First-principles data

[DFT (PBEsol)] wurtzite cadmium monoxide, (11-20) surface plane, 7.2 Å film: mean distance to the closest neighbouring atom = 2.136 angstrom, film thickness measured between the outermost atomic centers = 5.556 angstrom, shortest interatomic distance = 2.107 angstrom
[DFT (r2SCAN)] orthorhombic TaMoSi (Ima2, #46), (010) surface plane, 9.0 Å film: E_vac − E_F = 3.9 eV
[r2SCAN+D3(BJ)] tetragonal yttrium orthoniobate (I4₁/a, #88), (001) surface plane, 10.9 Å film: conduction band minimum below the vacuum level = 3.4 eV
[DFT (PBEsol)] Ca2Pt2GaSn3 (Cm), (010) surface, 6.6 Å film: electronic density of states near the Fermi level (within about 0.2 eV) = 0.516 states/eV per atom
[SevenNet-l3i5 (machine-learned potential)] orthorhombic TaNb₂Mo₃ (Cmm2, #35), (010) surface plane, 11.4 Å film: surface energy γ = 2.1 J m⁻²
[hybrid DFT (HSE06)] HfZrS₄, nanosheet: calculated maximum gap around the Fermi energy = 2.103 eV, calculated HOMO-LUMO energy gap ΔE_HL = 2.103 eV
[r2SCAN+D3(BJ)-ATM] tetragonal Ir₅GaAl₄ (P4/mmm, #123), neutral Ga-on-Ir antisite (site 1 of 3), 40-atom cell, from the pure elements: E_f = 2.9 eV
[BEEF-vdW] Y6PdCu5 (Cmmm), Mn substituting for Cu (site 2 of 3), 1 in 15 (remark: doubtful: it includes the strain energy of another functional's geometry): substitutional energy = 1.0 eV
[DFT (PBEsol)] tetragonal TaRu₂Rh (P4/mmm, #123), neutral vacancy on the Ta sublattice, 32-atom cell, from the pure elements: E_f = 5.1 eV
[DFT (r2SCAN)] monoclinic Y₃CoTe (P2₁/m, #11): electronic density of states near the Fermi level (within about 0.2 eV) = 0.704 states/eV per atom
[LDA (VWN)] orthorhombic Ti₃Ge (Cmcm, #63), (110) surface plane, 10.0 Å film: electronic density of states near the Fermi level (within about 0.2 eV) = 1.087 states/eV per atom
[DFT (PBEsol)] monoclinic Pd₂AsTe (P2₁/c, #14), (100) surface plane, 8.1 Å film: calculated bandgap energy = 0.0 eV
[DFT-LDA] rhombohedral IrNiGe₂Si₂ (R-3m, #166), neutral Si-on-Ir antisite, 24-atom cell, from the pure elements (remark: doubtful: it includes the strain energy of another functional's geometry): E_f = 1.7 eV
[DFT (PBEsol)] cubic NbCo₂ (Fd-3m, #227), substitutional Mn on the Nb site, 1 in 8: lattice parameter a = 6.622 angstrom, mean distance between the dopant and its 16 nearest neighbours = 2.745 angstrom, relative change in volume per atom = -1.047 %
[MACE-MPA-0 (machine-learned potential)] NiAu8 (I4/mmm): ΔE_f = 0.0 eV atom⁻¹
[DFT (r2SCAN)] trigonal FeCo₂ (P-3m1, #164): mean atomic volume = 11 Å³ per atom
[hybrid DFT (HSE06)] FePd6Au5 (Cmmm), (010) surface, 6.0 Å film: spin polarization P close to the Fermi level = -36.05 %, largest local magnetic moment (spin contribution) = 3.893 Bohr magnetons
[hybrid DFT (HSE06)] Sr3Pd4Sb4 (Pmmm): electronic density of states near the Fermi level (within about 0.4 eV) = 0.242 states/eV per atom
[DFT (r2SCAN)] tetragonal LaYPd₆ (P4/mmm, #123), neutral vacancy on the Y sublattice, 32-atom cell: average outward displacement of the defect's nearest neighbors = -0.071 angstrom, largest displacement of a host atom = 0.099 angstrom
[hybrid DFT (HSE06)] Cs2Al2P2S (C2/m), (010) surface, 9.9 Å film: calculated smallest valence-to-conduction band gap at the same k-point = 2.366 eV
[DFT (r2SCAN)] orthorhombic Zr₅In (Cmmm, #65), (010) surface plane, 20.4 Å film: electronic density of states near the Fermi level (within about 0.2 eV) = 1.300 states/eV per atom
[DFT-LDA] tetragonal WCo₂Ni (I4/mmm, #139), (100) surface plane, 9.0 Å film (remark: doubtful: it includes the strain energy of another functional's geometry): surface energy γ = 3.6 J m⁻²
[DFT (r2SCAN)] tetragonal SrCaZnN₂ (I4mm, #107): C44 = 24.95 GPa, Poisson's ratio (Hill) = 0.277, v_L (polycrystal) = 5.652 km s⁻¹, polycrystalline shear wave velocity = 3.139 km s⁻¹, Debye temperature derived from elastic moduli = 400.4 K
[hybrid DFT (HSE06)] trigonal In₂GaAs₂Sb (P-3m1, #164), substitutional Ge on the Ga site, 1 in 4: substitutional energy = 0.4 eV
[SCAN+rVV10] Zr6AgIn (Pm-3), Mg substituting for In, 1 in 4: electronic density of states near the Fermi level (within about 0.4 eV) = 0.959 states/eV per atom
[DFT (r2SCAN)] D019 Fe₃Ga, (10-10) surface plane, 8.8 Å film: E_vac − E_F = 4.7 eV
[DFT (PBEsol)] cubic Mn₁₃Si₃ (Pm-3m, #221), neutral Si-on-Mn antisite (site 2 of 4), 32-atom cell: average outward displacement of the defect's nearest neighbors = 0.012 angstrom, largest displacement of a host atom = 0.016 angstrom
[hybrid DFT (HSE06)] trigonal Cu₂Al₃ (P-3m1, #164), substitutional vanadium on the Al site (11-fold site), 1 in 18: electronic density of states near the Fermi level (within about 0.4 eV) = 0.237 states/eV per atom, spin polarization P close to the Fermi level = 1.85 %, net spin magnetization integrated over the cell = 3.716 Bohr magnetons, largest local magnetic moment (spin contribution) = 2.806 Bohr magnetons
[optPBE-vdW] CaPdIn4 (Cmcm): electronic density of states near the Fermi level (within about 0.4 eV) = 0.379 states/eV per atom
[hybrid DFT (HSE06)] monoclinic La₈P₄Se₂S (C2/m, #12): electronic density of states near the Fermi level (within about 0.4 eV) = 0.423 states/eV per atom, excess enthalpy over a mechanical mixture of C2/m La₈P₄S₃ and C2/m La₈P₄Se₃ = 6.555 meV per atom
[BLYP] orthorhombic TiRh₃In₂ (Cmmm, #65) (remark: doubtful: it includes the strain energy of another functional's geometry): ΔE_f = -0.5 eV atom⁻¹
[SevenNet-0 (machine-learned potential)] tetragonal Pd₄In₃Al (P4/mmm, #123) (remark: without LO-TO splitting): highest phonon wavenumber at q = 0 (without LO–TO splitting) = 258 1/cm